DFT results

trigonal HfPt4Se10 (P-3m1) by GFN1-xTB (tight binding) => density of states within about 0.4 eV of the Fermi level 0.392 states/eV per atom